Calculated properties

[r²SCAN+rVV10] rocksalt MgO with 4 Mg replaced by Be in a supercell of 16 formula units, stress-free P1 structure, one SQS configuration, axes of the pseudocubic cell with a ≤ b ≤ c (remark: not checked against measurements; includes local shifts around the defects): mean polar displacement of Mg along a = 0.045 Å, mean polar displacement of Mg along b = 0.050 Å, mean polar displacement of Mg along c = 0.073 Å, ionic polarization from formal charges = 51.8 μC/cm²